RPBE on r2SCAN geometries run on nickel monosilicide (NiSi) [Pnma, orthorhombic], Co on the Si site (remark: not checked against measurements) finished: E_sol(Co), μ_Co = E_bulk(Co), μ_Si = E_bulk(Si) = 1.61 eV
r²SCAN run on atomic In incorporated interstitially in silicon-rich a-SiN:H ([H] = 13 at.%), q = +3, EF = Eg/2 above the VBM, average of the lowest-energy sites of all cells (remark: not checked against measurements; the glass is a bond-switching model) finished: solution energy referenced to bulk In = 4.59 eV, solution energy relative to a free In atom = 2.19 eV
r2SCAN on r2SCAN+rVV10 geometries run on amorphous organosilicate dielectric (SiCOH) with a CH2 bridge fraction of 0.25 (model composition Si32C16O48H32), one Ar atom, most stable site in a single supercell, center 3.32 Å from the nearest unperturbed host atom, shortest guest–host distance d(Ar–H) = 3.33 Å (remark: not checked against measurements; the glass is a bond-switching model) finished: E_sol (vs. free gas, < 0 if bound) = -0.08 eV
r2SCAN on r2SCAN+rVV10 geometries run on hydrogenated amorphous silicon carbonitride (SiCN:H) with 39% H (modelled as Si36N22C28H54), one CH4 molecule, at one cell's lowest site, centred 2.17 Å from the nearest atom of the undisturbed glass, closest contact H to H 2.11 Å (remark: not checked against measurements; the glass is a bond-switching model) finished: E_sol (vs. free gas, < 0 if bound) = 0.05 eV
r²SCAN run on pentatitanium trisilicide (Ti5Si3) [P6_3/mcm, hexagonal], Mo on the Ti site, most stable of the symmetry-inequivalent sites, chemical-potential limits from the pure elements or the onset of spontaneous vacancies, other compounds neglected (remark: not checked against measurements) finished: heat of solution of bulk molybdenum at the Ti-rich limit = 0.14 eV, heat of solution of bulk molybdenum at the Si-rich limit = -1.16 eV
PBEsol on r2SCAN geometries run on single Sn atom inserted into an amorphous SiCN:H network with 39 at.% H, q = +1, EF = Eg/2 above the VBM, average of the lowest-energy sites of all cells (remark: not checked against measurements; the glass is a bond-switching model) finished: solution energy referenced to bulk Sn = 2.53 eV, solution energy relative to a free Sn atom = -1.04 eV
PBEsol on rescaled r2SCAN geometries run on platinum (Pt) [Fm-3m, cubic], one hydrogen atom captured by a single vacancy, H coordination: 3 Pt, incl. E_f(vacancy), H source: H2 gas (remark: not checked against measurements; run without spin, though r2SCAN would give the crystal moments) finished: solution energy without ZPE correction = 0.67 eV, dissolution energy with r2SCAN zero-point correction = 0.71 eV
r2SCAN on r2SCAN+rVV10 geometries run on reduced-density amorphous SiO2, one CO molecule, most stable site in a single supercell, center 3.31 Å from the nearest unperturbed host atom, shortest guest–host distance d(C–O) = 3.21 Å (remark: not checked against measurements; the glass is a bond-switching model) finished: E_sol (vs. free gas, < 0 if bound) = -0.12 eV
r²SCAN run on Cu_i in amorphous TaB2, seeded in the largest open-volume sites and relaxed, site-averaged (remark: not checked against measurements; a learned potential made the glass) finished: solution energy referenced to bulk Cu = 0.63 eV
r²SCAN run on nickel monoaluminide (NiAl) [Pm-3m, cubic], Ge on the Ni site, chemical potentials bounded by the elemental phases or spontaneous vacancy formation, competing compounds not considered (remark: not checked against measurements) finished: heat of solution of bulk germanium at the Ni-rich limit = 2.52 eV, heat of solution of bulk germanium at the Al-rich limit = 1.47 eV
r²SCAN run on Na_i in amorphous AlN, q = +1, EF = Eg/2 above the VBM, average of the lowest-energy sites of all cells (remark: not checked against measurements; a learned potential made the glass; the glass settled further in some cells) finished: solution energy referenced to bulk Na = 0.18 eV, solution energy relative to a free Na atom = -0.90 eV
r²SCAN run on atomic Al incorporated interstitially in silicon-rich a-SiN:H ([H] = 13 at.%), q = +3, EF = Eg/2 above the VBM, average of the lowest-energy sites of all cells (remark: not checked against measurements; the glass is a bond-switching model) finished: solution energy referenced to bulk Al = 3.65 eV, solution energy relative to a free Al atom = 0.06 eV
r2SCAN on r2SCAN+rVV10 geometries run on Si40C44H60 model of a-SiC:H at 42 at% H, one N2 molecule, most stable site in a single supercell, center 2.46 Å from the nearest unperturbed host atom, shortest guest–host distance d(N–H) = 2.40 Å (remark: not checked against measurements; the glass is a bond-switching model) finished: E_sol (vs. free gas, < 0 if bound) = 0.07 eV
r²SCAN run on ruthenium aluminide (RuAl) [Pm-3m, cubic], interstitial B atom, energetically preferred site, B with 2 Al and 4 Ru neighbors, B2H6 as the B source, H2 released (remark: not checked against measurements) finished: solution energy without ZPE correction = 0.98 eV, solution energy E_sol including zero-point energy = 0.67 eV
r2SCAN+rVV10 run on borophosphosilicate glass with a 3:2:14 molar ratio of boron to phosphorus to silicon (model composition Si28B6P4O75), one CH4 molecule, most stable site in a single supercell, center 2.97 Å from the nearest unperturbed host atom, shortest guest–host distance d(H–O) = 2.52 Å (remark: not checked against measurements; the glass is a bond-switching model) finished: E_sol (vs. free gas, < 0 if bound) = -0.28 eV, E_sol(with ZPE) − E_sol(without ZPE) = 0.06 eV
PBEsol on r2SCAN geometries run on molybdenum disilicide (MoSi2) [I4/mmm, tetragonal], Zn on the Mo site (remark: not checked against measurements; may not be converged with the cell's size) finished: E_sol(Zn), μ_Zn = E_bulk(Zn), μ_Mo = E_bulk(Mo) = 3.85 eV
RPBE on r2SCAN geometries run on MoN [Pnma], W on Mo's site (remark: not checked against measurements; the perfect host can distort, which makes this less sure) finished: E_sol(W), μ_W = E_bulk(W), μ_Mo = E_bulk(Mo) = 0.37 eV
HSE06 on r2SCAN geometries run on single Be atom inserted into an amorphous SiCN:H network with 39 at.% H, q = +2, EF = Eg/2 above the VBM, average of the lowest-energy sites of all cells (remark: not checked against measurements; the glass is a bond-switching model; the glass settled further in some cells) finished: solution energy relative to a free Be atom = -2.11 eV
HSE06 on r2SCAN geometries run on single Ru interstitial in amorphous sp² BN, q = +2, EF = Eg/2 above the VBM, average of the lowest-energy sites of all cells (remark: not checked against measurements; the glass is a bond-switching model; the glass settled further in some cells) finished: solution energy relative to a free Ru atom = -2.25 eV
PBEsol on r2SCAN geometries run on interstitial Tl in a-SiN:H with 20 at.% H, q = 0, ensemble mean over amorphous models, lowest-energy site in each (remark: not checked against measurements; the glass is a bond-switching model; the guest binds to a flaw of the glass in some cells) finished: solution energy referenced to bulk Tl = 1.75 eV, solution energy relative to a free Tl atom = -0.63 eV
HSE06 on r2SCAN geometries run on single Rh atom inserted into an amorphous SiCN:H network with 39 at.% H, q = +1, EF = Eg/2 above the VBM, average of the lowest-energy sites of all cells (remark: not checked against measurements; the glass is a bond-switching model; the glass settled further in some cells) finished: solution energy relative to a free Rh atom = -2.89 eV
RPBE on r2SCAN geometries run on Si_i in amorphous Ru70Ta30, seeded in the largest open-volume sites and relaxed, site-averaged (remark: not checked against measurements; a learned potential made the glass) finished: solution energy referenced to bulk Si = -1.22 eV
DD-PBE0 on r2SCAN geometries run on Rh_i in amorphous HfSiO4, q = +3, EF = Eg/2 above the VBM, average of the lowest-energy sites of all cells (remark: not checked against measurements; a learned potential made the glass) finished: solution energy relative to a free Rh atom = -0.92 eV
r²SCAN run on Cu_i in amorphous TeO2, q = +1, EF = Eg/2 above the VBM, average of the lowest-energy sites of all cells (remark: not checked against measurements; a learned potential made the glass) finished: solution energy referenced to bulk Cu = 0.41 eV, solution energy relative to a free Cu atom = -3.48 eV